Calculated properties

Q: What does r2SCAN + transition-state theory with r2SCAN vibrations give for Al6Re (Cmcm) (Al-rich by 0.2 at.%) (remark: this method missed its lab check on diffusion in compounds; a lower path may exist; may not be converged with the cell's size)?
A: The activation energy for net-transport (non-tracer) diffusion of whole formula units along the a axis at 300 °C is 4.24 eV, the log10 Da of whole formula units (Da in cm²/s, net transport along a, not tracer) at 100 °C is -58.7, the log10 Da of whole formula units (Da in cm²/s, net transport along a, not tracer) at 300 °C is -38.7, the log10 Da of whole formula units (Da in cm²/s, net transport along a, not tracer) at 400 °C is -33.1, the pre-exponential D0 of the net-transport diffusivity of entire formula units in the a direction (not a tracer diffusivity) is 0.04 cm²/s and the activation volume ΔV* of the net-transport diffusion coefficient of complete formula units along a (not a tracer coefficient) is 0.46 atomic volumes.